At the r²SCAN, from the Fermi surface level, tetragonal DyNiSb$_2$ (P4/nmm) shows a directionally averaged Drude plasma energy of 4.11 eV.
According to r²SCAN+rVV10, from the Fermi surface, ThSn2N (Cmcm) has a directionally averaged Drude plasma energy of 4.69 eV.
At the r²SCAN, from the Fermi surface level, CsNiCuP2 (P4/nmm) shows a directionally averaged Drude plasma energy of 4.35 eV.
At the r²SCAN+rVV10, from the Fermi surface level, orthorhombic Ni$_6$Sb$_5$Sm$_3$ (Pmmn) shows a directionally averaged Drude plasma energy of 2.83 eV.